Computed values

At the PBEsol level, LiCaAs (lithium calcium arsenide) (P6̄m2) shows a Voigt–Reuss–Hill shear modulus of 29.13 GPa, a Hill-averaged Young's modulus of 71.89 GPa, a single-crystal elastic constant C11 of 106.5 GPa, a single-crystal elastic constant C12 of 31.65 GPa and a single-crystal elastic constant C13 of 7.73 GPa.

At the r2SCAN0 level, RbZnSbCl₆ (P312) shows a V/N of 31.1 Å3/atom.

At the HSE06 level, InAlPSb (Pmm2) ((001) plane strained biaxially by -2%) shows a calculated bandgap energy of 0.85 eV.

According to HSE06, AlIn3N2PAs (P1) has a V/N of 18.9 Å3/atom.